PBEsol ΔSCF on r2SCAN+rVV10 geometries predicts that a surface Mo atom (bonded to H and 10 Mo; level with the adsorbate-free surface's top heavy atom) beside intact adsorbed Ta(NtBu)(NEt2)3 on clean Mo(110) (adsorbed at an areal density of 0.65/nm²) (remark: its lab check passed, but had no case like this) has a core-level Mo 3d5/2 binding energy (from the Fermi level, calibrated to one measured line) of 227.63 eV and a core-level Mo 3d5/2 binding-energy shift (relative to the substrate's own line) of -0.26 eV.